Simulation summary

YZn$_{2}$Ge in P4/mmm, biaxial ε$_{∥}$ = +2.4%, (001) plane; DFT-LDA (remark: without LO-TO splitting); top zone-centre optical mode 221 cm^-1